Computed values

According to r²SCAN, SrNi4GeP2 (space group P4/mmm) has an unscreened free-carrier plasma energy ħω_p of 4.38 eV, a lowest principal unscreened plasma frequency of 2.46 eV, a lowest plasmon frequency of 16.43 eV, a localised surface plasmon Q factor (−ε<sub>1</sub>/ε<sub>2</sub>) for 633 nm light of 0.49, a solar absorptance of an opaque sample of 39 % and a fraction of daylight transmitted by a 10-nm-thick film of 37 %.

At the r²SCAN level, MgAg<sub>2</sub>In (space group P6<sub>3</sub>/mmc) shows an unscreened free-carrier plasma energy ħω_p of 6.95 eV, a lowest principal unscreened plasma frequency of 5.38 eV, a lowest plasmon frequency of 9.63 eV, a localised surface plasmon Q factor (−ε<sub>1</sub>/ε<sub>2</sub>) for 633 nm light of 0.40, a solar absorptance of an opaque sample of 28 % and a fraction of daylight transmitted by a 10-nm-thick film of 20 %.

According to r²SCAN, SrAg2GaSn (space group Imm2) has an unscreened free-carrier plasma energy ħω_p of 4.68 eV, a lowest principal unscreened plasma frequency of 4.14 eV, a lowest plasmon frequency of 11.55 eV, a solar absorptance of an opaque sample of 42 %, a fraction of daylight transmitted by a 10-nm-thick film of 20 % and a spectral extent of optical hyperbolicity of 0.00 eV.

At the r²SCAN level, Ca<sub>3</sub>MgIn<sub>2</sub> (space group P4/mmm) shows an unscreened free-carrier plasma energy ħω_p of 5.30 eV, a lowest principal unscreened plasma frequency of 5.18 eV, a lowest plasmon frequency of 10.44 eV, a localised surface plasmon Q factor (−ε<sub>1</sub>/ε<sub>2</sub>) for 633 nm light of 0.50, a solar absorptance of an opaque sample of 32 % and a fraction of daylight transmitted by a 10-nm-thick film of 34 %.

According to r²SCAN, NdMg2Cu9 (space group P63/mmc) has an unscreened free-carrier plasma energy ħω_p of 3.99 eV, a lowest principal unscreened plasma frequency of 3.36 eV, a lowest plasmon frequency of 9.91 eV, a localised surface plasmon Q factor (−ε<sub>1</sub>/ε<sub>2</sub>) for 633 nm light of 1.5, a solar absorptance of an opaque sample of 24 % and a fraction of daylight transmitted by a 10-nm-thick film of 37 %.

According to r²SCAN, NiAuSn (space group Pnma) has an unscreened free-carrier plasma energy ħω_p of 4.92 eV, a lowest principal unscreened plasma frequency of 4.13 eV, a lowest plasmon frequency of 13.27 eV, a localised surface plasmon Q factor (−ε<sub>1</sub>/ε<sub>2</sub>) for 633 nm light of 0.19, a solar absorptance of an opaque sample of 38 % and a fraction of daylight transmitted by a 10-nm-thick film of 26 %.

At the r²SCAN level, NiCuAl (space group Cmcm) shows an unscreened free-carrier plasma energy ħω_p of 6.20 eV, a lowest principal unscreened plasma frequency of 5.01 eV, a lowest plasmon frequency of 16.89 eV, a localised surface plasmon Q factor (−ε<sub>1</sub>/ε<sub>2</sub>) for 633 nm light of 0.84, a solar absorptance of an opaque sample of 34 % and a fraction of daylight transmitted by a 10-nm-thick film of 44 %.

According to r²SCAN, Ca<sub>2</sub>Pt (space group P-62m) has an unscreened free-carrier plasma energy ħω_p of 2.42 eV, a lowest plasmon frequency of 9.71 eV, a localised surface plasmon Q factor (−ε<sub>1</sub>/ε<sub>2</sub>) for 633 nm light of 0.64, a solar absorptance of an opaque sample of 42 %, a fraction of daylight transmitted by a 10-nm-thick film of 44 % and a spectral extent of optical hyperbolicity of 0.00 eV.